Computed values

Mg at a Σ = 5 (001) twist boundary in fcc Ir, solute coverage of one atom per 0.74 nm²
functional: r2SCAN
remark: this method missed its lab check
segregation energy from a substitutional site in bulk Ir (negative if bound) (most stable site): -0.50 eV